With r²SCAN, we obtain for an In atom (bonded to 5 O and 1 H; to 6 O without the defect; 2.13 Å from the defect) at an O vacancy holding one H (charge +1; as H on metal; the missing O was bonded to 3 In; nearest metals In at 2.1 Å, In at 2.1 Å, In at 2.2 Å, Zn at 2.9 Å and Ga at 3.4 Å) in amorphous InGaZnO4 (cooled at 3 K/ps) (remark: such values missed their lab check, which had only other elements; a learned potential made the glass) a nuclear quadrupole interaction constant C_Q(¹¹⁵In) of 143 MHz and a η_Q of 0.36.